Calculated properties

Task: estimate the ωB97M-V//ωB97X-D3(BJ) result for the exchange reaction WBr₅(g) + TiCl₄(g) → WBr₄Cl(g) + TiBrCl₃(g) (remark: not checked against measurements; strong spin-orbit coupling is left out).
Answer: reaction enthalpy at 298 K -0.1 kJ/mol, Gibbs energy of reaction at 100 °C and 1 bar -4.6 kJ/mol, Gibbs energy of reaction at 200 °C and 1 bar -5.9 kJ/mol, Gibbs energy of reaction at 300 °C and 1 bar -7.1 kJ/mol and Gibbs energy of reaction at 400 °C and 1 bar -8.3 kJ/mol

Task: estimate the PW6B95-D3(BJ)//ωB97X-D3(BJ) result for the gas-phase abstraction W((CH3)3CN)2(N(CH3)2)2 + OH → W(CH3C(CH2)(CH3)N)((CH3)3CN)(N(CH3)2)2 + H2O (remark: the same calculation in ωB97M-V missed its lab check on transition metals' reaction enthalpies).
Answer: reaction enthalpy at 298 K -60.4 kJ/mol

Q: What does ωB97M-V//ωB97X-D3(BJ) give for the gas-phase proton-transfer reaction Ti(CH₃O)Br₃ + CH₃OH → Ti(CH₃O)₂Br₂ + HBr (remark: this method missed its lab check on transition metals' reaction enthalpies)?
A: The reaction enthalpy at 298 K is -5.7 kJ/mol, the Gibbs energy of reaction at 100 °C and 1 bar is -4.5 kJ/mol, the Gibbs energy of reaction at 200 °C and 1 bar is -3.8 kJ/mol, the Gibbs energy of reaction at 300 °C and 1 bar is -3.1 kJ/mol and the Gibbs energy of reaction at 400 °C and 1 bar is -2.4 kJ/mol.

Task: estimate the PW6B95-D3(BJ)//ωB97X-D3(BJ) result for gas-phase ligand exchange between PtCl₂(CO)₂ and Al(N(CH₃)₂)3 to form Pt(N(CH₃)₂)Cl(CO)₂ and Al(N(CH₃)₂)2Cl (remark: not checked against measurements).
Answer: reaction enthalpy at 298 K 2.3 kJ/mol